Calculated properties

Within r2SCAN, RuCoMgSc5 (Cm, #8) is found to have a formation energy of -0.18 eV/atom.
In2BaH2 (P-3m1, #164) was studied in r2SCAN, where its formation energy equals -0.49 eV/atom.
Within r2SCAN, Al3Ga2Li (P4/mmm, #123) is found to have a formation energy of -0.09 eV/atom.
HfK2Se3 (R-3, #148) was studied in r2SCAN+rVV10, where its formation energy equals -1.56 eV/atom.